Calculated properties

At the hybrid DFT (HSE06) level, Ba4WO7 (space group No. 4) shows a volume of 18.0 Å³/atom.
At the DFT (r2SCAN) level, titanium monosilicide (210) (space group No. 198) shows an E_vac − E_F of 3.73 eV.